crystal, case, theory, remark, shortest bond from adsorbate Co to surface Cu [Å], shortest bond from adsorbate Cl to surface Cu [Å], shortest bond from adsorbate N to surface Cu [Å], largest Co-N bond length change upon adsorption [Å], largest Co-Cl bond length change upon adsorption [Å], largest C-N bond length change upon adsorption [Å]
dichloro(tetramethylethylenediamine)cobalt adsorbed on bare Cu(111), "coverage 1.14 per nm², intact", r2SCAN+rVV10, "partly dissociated, with a bond stretched by over 18%; at best metastable, as a reacted form is lower in r2SCAN+rVV10", 2.43, 2.47, 2.31, 2.487, 0.101, -0.015